Simulation summary

| Compound | Space group | Case | Theory | Result |
|---|---|---|---|---|
| Co2PtNiSi2 | P-4m2 | - | HSE06 | D(E) averaged from about 0.4 eV below to about 0.4 eV above EF 0.348 states/eV per atom |
| AlSc2In | Pmmm | on the lattice of MgSc2In | HSE06 | D(E) averaged from about 0.2 eV below to about 0.2 eV above EF 0.589 states/eV per atom; average Fermi velocity 3.973 10⁵ m/s |